DFT results

Compound	Space group	System	Functional	Remark	Result
ordered In<sub>0.75</sub>Al<sub>0.25</sub>As	P-43m	Li-on-Al substitution (Li<sub>Al</sub>), ordered phase of the alloy, optimal growth conditions for incorporation, chemical potentials of -1.15 eV (Li) and -1.22 eV (Al) relative to their elemental references	r2SCAN+rVV10 with HSE06 band edges	not checked against measurements	formation energy with Fermi level at valence band top (charge -2) 2.47 eV; formation energy with Fermi level in mid gap 1.43 eV
ordered Ga<sub>0.25</sub>Al<sub>0.75</sub>P	P-43m	Se-on-P substitution (Se<sub>P</sub>), ordered phase of the alloy, optimal growth conditions for incorporation, chemical potentials of -1.38 eV (Se) and -1.04 eV (P) relative to their elemental references	r2SCAN with HSE06 band edges + a hydrogenic model with r2SCAN's band mass	not checked against measurements	formation energy with Fermi level at valence band top (charge 0) 1.04 eV
rutile titanium dioxide	P4<sub>2</sub>/mnm	Sr-on-Ti substitution (Sr<sub>Ti</sub>), μ<sub>i</sub> = μ<sub>i</sub>(pure element) for every species	HSE06	a hybrid suits this metal reservoir poorly; not checked against measurements	formation energy with Fermi level at valence band top (charge 0) 6.41 eV
1T-hafnium disulfide	P-3m1	C-on-Hf substitution (C<sub>Hf</sub>), under the most favourable growth conditions for the dopant, Δμ_C = 0 eV and Δμ_Hf = -5.1 eV relative to the elemental phases	r2SCAN+rVV10 with HSE06 band edges	not checked against measurements	formation energy with Fermi level at valence band top (charge +2) 2.97 eV; formation energy with Fermi level at valence band top (charge +1) 3.81 eV; formation energy with Fermi level at valence band top (charge 0) 3.49 eV; formation energy with Fermi level at valence band top (charge -1) 5.05 eV; formation energy with Fermi level at valence band top (charge -2) 6.55 eV; formation energy with Fermi level in mid gap 3.49 eV
ordered GeSe<sub>0.75</sub>S<sub>0.25</sub>	P-1	Sn-on-S substitution (Sn<sub>S</sub>), atomically ordered alloy, each species in equilibrium with its pure elemental phase	HSE06	a lower state may be missing; not checked against measurements	formation energy with Fermi level at valence band top (charge -1) 3.14 eV; formation energy with Fermi level at valence band top (charge -2) 3.99 eV
silicon carbodiimide nitride	Aea2	Sb-on-C substitution (Sb<sub>C</sub>), for atomic reservoirs at Δμ(Sb) = 0 eV and Δμ(C) = 0 eV, zero being the pure element	r2SCAN with HSE06 band edges + a polaron self-interaction correction	the host itself is unstable; the chemical potentials are unsure; not converged with the cell's size; not checked against measurements	formation energy with Fermi level at valence band top (charge 0) 3.50 eV
ferroelectric orthorhombic zirconia	-	Ba-on-Zr substitution (Ba<sub>Zr</sub>), under the most favourable growth conditions for the dopant, Δμ_Ba = -5.69 eV and Δμ_Zr = -8.99 eV relative to the elemental phases	r2SCAN with HSE06 band edges	not converged with the cell's size; not checked against measurements	formation energy with Fermi level at valence band top (charge 0) 5.03 eV
ordered Ga<sub>0.125</sub>Al<sub>0.875</sub>N	Cm	Mn-on-Al substitution (Mn<sub>Al</sub>), ordered alloy, Wyckoff position 4b coordinated by 4 N atoms at 1.89 Å on average, in the growth limit that minimizes the defect formation energy, with Mn and Al chemical potentials of -0.43 and -2.23 eV referenced to the pure elements	r2SCAN with HSE06 band edges	not checked against measurements	formation energy with Fermi level at valence band top (charge +2) -1.42 eV; formation energy with Fermi level at valence band top (charge +1) -0.30 eV; formation energy with Fermi level at valence band top (charge 0) 1.41 eV; formation energy with Fermi level at valence band top (charge -1) 4.06 eV; formation energy with Fermi level at valence band top (charge -2) 10.07 eV; formation energy with Fermi level in mid gap 1.41 eV
ordered Mg<sub>0.75</sub>Cd<sub>0.25</sub>Te	P-43m	Zn-on-Mg substitution (Zn<sub>Mg</sub>), ordered phase of the alloy, optimal growth conditions for incorporation, chemical potentials of -0.04 eV (Zn) and -1.02 eV (Mg) relative to their elemental references	r2SCAN+rVV10 with HSE06 band edges	not checked against measurements	formation energy with Fermi level at valence band top (charge +2) 0.51 eV; formation energy with Fermi level at valence band top (charge 0) 0.10 eV; formation energy with Fermi level at valence band top (charge -1) 3.73 eV; formation energy with Fermi level in mid gap 0.10 eV
inverse spinel zinc orthostannate	P4<sub>1</sub>22	interstitial Cu atom (Cu<sub>i</sub>), under the most favourable growth conditions for the dopant, Δμ_Cu = 0 eV relative to the elemental phase	r2SCAN with HSE06 band edges	a lower state may be missing; not checked against measurements	formation energy with Fermi level at valence band top (charge +2) -2.11 eV; formation energy with Fermi level at valence band top (charge +1) -0.35 eV; formation energy with Fermi level in mid gap 1.16 eV
tetragonal hafnium oxide	-	Sc-on-Hf substitution (Sc<sub>Hf</sub>), under the most favourable growth conditions for the dopant, Δμ_Sc = -8.04 eV and Δμ_Hf = -9.07 eV relative to the elemental phases	r2SCAN with HSE06 band edges	not checked against measurements	formation energy with Fermi level at valence band top (charge +1) -0.06 eV
B-niobium pentoxide	-	Ir-on-Nb substitution (Ir<sub>Nb</sub>), μ<sub>i</sub> = μ<sub>i</sub>(pure element) for every species	HSE06	a hybrid suits this metal reservoir poorly; not checked against measurements	formation energy with Fermi level at valence band top (charge 0) 8.23 eV; formation energy with Fermi level at valence band top (charge -1) 10.49 eV; formation energy with Fermi level at valence band top (charge -2) 12.94 eV
tetragonal barium titanate	-	In-on-Ti substitution (In<sub>Ti</sub>), under the most favourable growth conditions for the dopant, Δμ_In = -2.98 eV and Δμ_Ti = -8.88 eV relative to the elemental phases	r2SCAN with HSE06 band edges	the perfect host is probably unstable at 0 K; not checked against measurements	formation energy with Fermi level at valence band top (charge +1) 1.00 eV
tetragonal lead titanate	-	Pt-on-Ti substitution (Pt<sub>Ti</sub>), under the most favourable growth conditions for the dopant, Δμ_Pt = -0.12 eV and Δμ_Ti = -8.05 eV relative to the elemental phases	r2SCAN with HSE06 band edges	not checked against measurements	formation energy with Fermi level at valence band top (charge 0) 1.25 eV; formation energy with Fermi level at valence band top (charge -1) 3.05 eV; formation energy with Fermi level at valence band top (charge -2) 4.67 eV; formation energy with Fermi level at valence band top (charge -3) 6.99 eV; formation energy with Fermi level at valence band top (charge -4) 8.81 eV; formation energy with Fermi level in mid gap 1.25 eV
ordered AlSb<sub>0.125</sub>As<sub>0.875</sub>	F-43m	interstitial Pd atom (Pd<sub>i</sub>), ordered alloy, at the chemical-potential limit that minimizes the defect formation energy, μ_Pd = -1.31 eV referenced to the element	r2SCAN with HSE06 band edges	a lower state may be missing; the defect may not keep this charge in a larger cell; not checked against measurements	formation energy with Fermi level at valence band top (charge +2) 2.20 eV; formation energy with Fermi level at valence band top (charge -1) 4.06 eV; formation energy with Fermi level at valence band top (charge -2) 6.22 eV
lead zirconate	Pbam	Fe-on-Zr substitution (Fe<sub>Zr</sub>), under the most favourable growth conditions for the dopant, Δμ_Fe = -2.59 eV and Δμ_Zr = -9.04 eV relative to the elemental phases	r2SCAN with HSE06 band edges	the defect may not keep this charge in a larger cell; not checked against measurements	formation energy with Fermi level at valence band top (charge +4) -0.22 eV
quartz-type germanium dioxide	-	As-on-O substitution (As<sub>O</sub>), μ<sub>i</sub> = μ<sub>i</sub>(pure element) for every species	HSE06	not converged with the cell's size; an unsure finite-size correction; not checked against measurements	formation energy with Fermi level at valence band top (charge +5) -6.21 eV
α-gallium oxide	R-3c	Se-on-O substitution (Se<sub>O</sub>), under the most favourable growth conditions for the dopant, Δμ_Se = 0 eV and Δμ_O = -2.28 eV relative to the elemental phases	r2SCAN with HSE06 band edges	not checked against measurements	formation energy with Fermi level at valence band top (charge +2) 0.03 eV; formation energy with Fermi level at valence band top (charge +1) 2.21 eV; formation energy with Fermi level at valence band top (charge 0) 4.08 eV; formation energy with Fermi level in mid gap 4.08 eV
ordered In<sub>0.25</sub>Al<sub>0.75</sub>P	P-43m	Mg-on-In substitution (Mg<sub>In</sub>), ordered phase of the alloy, optimal growth conditions for incorporation, chemical potentials of -1.25 eV (Mg) and -0.57 eV (In) relative to their elemental references	r2SCAN with HSE06 band edges + a hydrogenic model with r2SCAN's band mass	not checked against measurements	formation energy with Fermi level at valence band top (charge 0) 1.61 eV
rhombohedral yttrium oxyfluoride	-	Rh-on-Y substitution (Rh<sub>Y</sub>), under the most favourable growth conditions for the dopant, Δμ_Rh = 0 eV and Δμ_Y = -7.6 eV relative to the elemental phases	r2SCAN with HSE06 band edges	not checked against measurements	formation energy with Fermi level at valence band top (charge +3) -1.68 eV; formation energy with Fermi level at valence band top (charge +2) -1.31 eV; formation energy with Fermi level at valence band top (charge +1) 0.43 eV; formation energy with Fermi level at valence band top (charge 0) 2.69 eV; formation energy with Fermi level at valence band top (charge -1) 5.60 eV; formation energy with Fermi level at valence band top (charge -2) 9.36 eV
ordered In<sub>0.5</sub>Al<sub>0.5</sub>P	P-4m2	interstitial Pd atom (Pd<sub>i</sub>), under the most favourable growth conditions for the dopant, Δμ_Pd = -0.79 eV relative to the elemental phase	r2SCAN with HSE06 band edges	a lower state may be missing; the defect may not keep this charge in a larger cell; an unsure finite-size correction; not checked against measurements	formation energy with Fermi level at valence band top (charge +3) 2.02 eV
cubic boron nitride	-	Pt-on-B substitution (Pt<sub>B</sub>), μ<sub>i</sub> = μ<sub>i</sub>(pure element) for every species	HSE06	a hybrid suits this metal reservoir poorly; not checked against measurements	formation energy with Fermi level at valence band top (charge -2) 21.38 eV
YAG (YAG)	Ia-3d	Li-on-Y substitution (Li<sub>Y</sub>), μ<sub>i</sub> = μ<sub>i</sub>(pure element) for every species	HSE06	a hybrid suits this metal reservoir poorly; not checked against measurements	formation energy with Fermi level at valence band top (charge -2) 12.80 eV
tellurobismuthite (bismuth telluride)	-	Br-on-Te substitution (Br<sub>Te</sub>), 3a site, 6-fold coordinated by Bi, average neighbour distance 3.27 Å, at the chemical potentials giving the lowest formation energy, μ_Br = -1.19 eV and μ_Te = -0.45 eV referenced to the elements	r2SCAN+rVV10 with HSE06 band edges	not checked against measurements	formation energy with Fermi level at valence band top (charge +1) -0.37 eV; formation energy with Fermi level at valence band top (charge -1) 1.83 eV; formation energy with Fermi level in mid gap 0.05 eV